Computed values

monoclinic LaCa2SbO6 (P2_1/c) by r²SCAN with spin–orbit coupling -> valence-band spin-splitting energy 0.00 meV, spin-splitting coefficient α_VB 0.00 eV Å, conduction band spin-splitting energy 0.00 meV, coefficient α of the linear-in-k spin splitting in the conduction band 0.00 eV Å
triclinic Ti6ScBi7O24 (P1) by r²SCAN with spin–orbit coupling -> valence-band spin-splitting energy 4 meV, conduction band spin-splitting energy 66 meV, coefficient α of the linear-in-k spin splitting in the conduction band 0.70 eV Å
monoclinic BeLiKCl4 (P2_1/m) by r²SCAN with spin–orbit coupling -> valence-band spin-splitting energy 0.00 meV, spin-splitting coefficient α_VB 0.00 eV Å, conduction band spin-splitting energy 0.00 meV, coefficient α of the linear-in-k spin splitting in the conduction band 0.00 eV Å
tetragonal Ga3AgAs2Se2 (P-4m2) by r²SCAN with spin–orbit coupling -> valence-band spin-splitting energy 0.00 meV, spin-splitting coefficient α_VB 0.07 eV Å, conduction band spin-splitting energy 1 meV, coefficient α of the linear-in-k spin splitting in the conduction band 0.17 eV Å